DFT results

A Ga atom (bonded to 5 O at 1.87 to 2.18 Å) in Ga-Zn-O in the amorphous phase (Ga:Zn at. ratio 2:1) (melt-quench model no. 2, without defects) was studied in r2SCAN with semicore states (remark: such values missed their lab check; a learned potential made the glass; the sign means little, as η is near 1), where its NQCC C_Q for Ga-71 equals 14.7 MHz.
Within scalar-relativistic CCSD(T), a free pair of neutral titanium and selenium atoms (collision: head-on, energy: CM frame, electronic state: lowest found) (remark: not checked against measurements) is found to have a r_min(E = 3000 eV) of 0.3774 Å.